DFT results

BaAuGa2 (R-3m, rhombohedral) was studied in HSE06, where its average DOS within approximately ±0.2 eV of the Fermi level equals 0.537 states/eV per atom and its average electron speed at the Fermi level equals 5.708 10⁵ m/s.

The (100) face of BaIrGe (P4/nmm, tetragonal) (thickness t = 10.5 Å) was studied in r2SCAN, where its average DOS within approximately ±0.2 eV of the Fermi level equals 0.569 states/eV per atom.

The (101) face of Zr4NiCu (P4/mcc, tetragonal) (thickness t = 6.0 Å) was studied in HSE06, where its average DOS within approximately ±0.2 eV of the Fermi level equals 0.857 states/eV per atom.

The (100) surface of Rh2In2Sn (P4/mbm) (3.5 Å film) was studied in PBEsol, where its average DOS within approximately ±0.2 eV of the Fermi level equals 0.814 states/eV per atom.

Within MVS, L12 VRh3 is found to have an average DOS within approximately ±0.2 eV of the Fermi level of 0.625 states/eV per atom and an average electron speed at the Fermi level of 4.890 10⁵ m/s.

Within PBEsol, the (11-20) surface of AlBiS2 (R-3m) (5.2 Å film) is found to have an average DOS within approximately ±0.2 eV of the Fermi level of 0.058 states/eV per atom.

Within PBEsol, the (110) face of CaZnSn (F-43m, cubic) (thickness t = 11.7 Å) is found to have an average DOS within approximately ±0.2 eV of the Fermi level of 0.221 states/eV per atom.

Pd5SnSe2 (I4/mmm, tetragonal) was studied in HSEsol, where its average DOS within approximately ±0.2 eV of the Fermi level equals 0.325 states/eV per atom.